Calculated properties

With HISS, we obtain for a B_i center in Si (M_tot = 1 μ_B at q = 0, M_tot = 0 μ_B at q = -1) (remark: one charge is never the lowest (negative U)) a mass-weighted displacement ΔQ between charge states 0 and -1 of 2.19 amu^½ Å and a ΔR_max between charge states 0 and -1 of 0.26 angstrom.
Calculations on a neutral Cu atom interacting with a neutral I atom in vacuum (lowest state found, V(r)/(Z_1Z_2e²/4πε_0r)) with scalar-relativistic r²SCAN (remark: not checked against measurements) yield a screening function at an interatomic distance of 1.3 Å of 0.00219, a screening function at an interatomic distance of 1.4 Å of 0.00144, a screening function at an interatomic distance of 1.5 Å of 0.000904, a screening function at an interatomic distance of 1.6 Å of 0.000519, a screening function at an interatomic distance of 1.8 Å of 4.17e-05 and a screening function at an interatomic distance of 2 Å of -0.000197.
Calculations on a Ti atom (bonded to 2 O at 1.95 to 2.23 Å and 4 N at 1.97 to 2.19 Å; 3.1 Å from the defect's centre; in the electrode's outer plane) at Al on N's site (2.0 Å into the monoclinic ZrO2(010) from the electrode's outer plane) in a stack of MIM structure with a monoclinic ZrO2(010) dielectric, TiN(001) electrodes and 5.5 × 10¹⁴ cm⁻² of excess O with r2SCAN (remark: one small model of the interface; includes a wider rearrangement of the stack; atoms move off their sites) yield a Bader partial charge q of titanium (ground state) of 1.99 e.
With r2SCAN, we obtain for an O atom (bonded to 4 In; 3.70 Å from the defect) at interstitial H (charge +1; as a hydroxyl; nearest metals Zn at 2.4 Å, Zn at 2.6 Å, In at 2.6 Å, In at 2.8 Å and In at 3.0 Å) in In-Zn-O in the amorphous phase (In:Zn at. ratio 1:1) (remark: such values missed their lab check; a learned potential made the glass) an electric quadrupole coupling constant C_Q of the O-17 nucleus of 1.97 MHz and an asymmetry parameter η of the electric field gradient tensor of 0.86.
Calculations on a neutral Mg atom interacting with a neutral Sb atom in vacuum (lowest state found, referenced to the free atoms) with scalar-relativistic CCSD(T) (remark: not checked against measurements) yield an interaction potential at an internuclear distance of 0.2 Å of 10869.2 eV, an interaction potential at an internuclear distance of 0.25 Å of 6697.8 eV, an interaction potential at an internuclear distance of 0.3 Å of 4449.9 eV, an interaction potential at an internuclear distance of 0.35 Å of 3106.2 eV, an interaction potential at an internuclear distance of 0.45 Å of 1587.1 eV and an interaction potential at an internuclear distance of 0.5 Å of 1170.0 eV.
Calculations on gaseous IrOI⁻ (doublet, anion of: iodooxoiridium) with ωB97X-D3(BJ) (remark: a ground state's spin is unsure) yield an Ir-O internuclear distance of 1.710 angstrom, an Ir-I internuclear distance of 2.554 angstrom and a ∠I–Ir–O of 146 degrees.
Calculations on the reaction C6H6* → CHCHCHCHCHCH* on Al-terminated γ-TiAl(110) with RPBE//rev-vdW-DF2 (remark: the reactant is unbound in this method, so this means little) yield a reaction barrier measured from the adsorbed reactant of 2.20 eV.
With B2GP-PLYP-D3(BJ)//ωB97X-D3(BJ), we obtain for the electron-induced heterolysis MoO(NH2)2 → MoO(NH2)⁺ + NH2⁻ in the gas phase (remark: not checked against measurements; a ground state's spin is unsure) a thermochemical onset at 0 K of 10.61 eV.
With harmonic transition-state theory on r²SCAN+rVV10//rev-vdW-DF2, we obtain for the reaction SiN(C(CH3)(NCH3))(CH3)* → Me-amd* + Si* on Ni/Si-terminated NiSi(111) (Me-amd: N,N'-dimethylacetamidinate) (remark: the same calculation in rev-vdW-DF2 missed its lab check on barriers; the surface itself rearranges) a log10 of the forward rate constant in s⁻¹ at 200 °C of 5.2, a log10 of the forward rate constant in s⁻¹ at 300 °C of 6.5, a log10 of the forward rate constant in s⁻¹ at 400 °C of 7.4 and a log10 of the backward rate constant in site⁻¹ s⁻¹ at 300 °C and unit coverages of 3.8.
With r²SCAN+rVV10, we obtain for the etch step *AlF3 + HF(g) → *AlF3-F + H (on 1 O) (HF splitting its H-F bond) on fluorinated α-Al2O3(0001), with 15.3 bridging F per nm² (computational cell spanning 1.37 nm² in the surface plane) (remark: charges from the smooth valence density) a Σq_Bader (gas-derived atoms, TS) of -0.13 e.
Calculations on the reaction AlH2(Cp)* → AlH2* + (Cp)* on Al-terminated Al3Ti(110) with optB88-vdW//rev-vdW-DF2 (remark: this method puts whole depositions too far uphill) yield a ΔE of reaction with adsorbates at infinite separation of 0.47 eV.
Calculations on the aqueous cleavage of the Si-N bond of Si(CH2SiH3)(OH)2-NHSiH3 (a cluster model of SiCN) by water (3 further explicit waters, in pure water, an alternative to the lowest path found, associative path) with ωB97M-V/C-PCM//B3LYP-D4 (remark: this method missed its lab check; ωB97M-V's Si-N barriers are far below those from measured etch rates) yield a Gibbs energy of activation at 25 °C taken as the largest increase from the reactants or any preceding minimum of 100.9 kJ mol⁻¹.
Calculations on an O atom (bonded to 2 Ga and 1 Zn; to 3 Ga and 1 Zn without the defect; 2.49 Å from the defect) at an O vacancy holding one H (charge +1; as H on metal; the missing O was bonded to 1 In, 2 Ga and 1 Zn; nearest metals Ga at 1.8 Å, Ga at 2.1 Å, In at 2.2 Å, Zn at 2.4 Å and Zn at 3.6 Å) in amorphous indium gallium zinc oxide with an atomic ratio of In:Ga:Zn = 1:2:1 with r2SCAN (remark: not checked against measurements; a learned potential made the glass; without the cell's charged background, about 0.2 eV higher per unit of positive charge; with the core hole its sign may differ) yield an O 1s XPS binding energy shift (initial-state approximation) referenced to the mean of all O sites in the defect-free film of 0.00 eV and a ΔE_B(O 1s, initial state) with respect to the same site in the defect-free cell of 0.22 eV.
With r²SCAN+rVV10, we obtain for the reaction SiH4(g) → SiH3* + H* (dissociative adsorption; SiH3 goes to the C atom and H to the Si atom) at the two atoms of one dimer (bare Si and bare C) on clean Si(001) 2×1 (cell cross-section 2.36 nm² parallel to the surface) a product-state bond length of the newly formed Si–C bond of 1.90 angstrom and a product-state bond length of the newly formed H–Si bond of 1.49 angstrom.
With harmonic transition-state theory on rev-vdW-DF2, we obtain for the reaction CH2CHCH(CH2)O* + O* → CH2CH(O)CHCH* + OH* on the Ir(111) surface (remark: this method missed its lab check on barriers) a log10 of the site-normalized forward rate constant in s⁻¹ at unit coverages, 200 °C of -0.1, a log10 of the site-normalized forward rate constant in s⁻¹ at unit coverages, 300 °C of 2.2, a log10 of the site-normalized forward rate constant in s⁻¹ at unit coverages, 400 °C of 3.8 and a log10 of the backward rate constant in site⁻¹ s⁻¹ at 300 °C and unit coverages of 4.4.
Calculations on Ru self-diffusion along the Σ7 (0001) twist grain boundary in hcp Ru with r2SCAN (remark: this method missed its lab check) yield an activation energy for Ru vacancy migration along [3-1-20] of 1.57 eV, an activation energy for Ru vacancy migration along [-15-40] of 1.57 eV, a self-interstitial migration barrier along [3-1-20] (Ru) of 0.40 eV and a self-interstitial migration barrier along [-15-40] (Ru) of 0.40 eV.